Calculated properties

compound; system; functional; remark; segregation energy at the most stable site, relative to a substitutional site in bulk IrAl (negative = favorable segregation) [eV]
Mo_Al at the Σ5 (310)[001] STGB of CsCl-type IrAl; one solute atom per 0.85 nm²; PBEsol; not checked against measurements; -1.96